| crystal | space group | system | method | result |
|---|---|---|---|---|
| SnPbGe4 | Imm2 | +6.75% shear strain between [010] and [100] | PET-OMAD-S (machine-learned potential) | softest optical mode frequency at q = 0 (negative if unstable) 37.19 cm⁻¹ |
| monoclinic AuK2LiS2 | C2/m | - | r2SCAN+D3(BJ) | softest optical mode frequency at q = 0 (negative if unstable) -52.78 cm⁻¹; average ε_∞ 3.511; orientationally averaged refractive index in the long-wavelength limit 1.874 |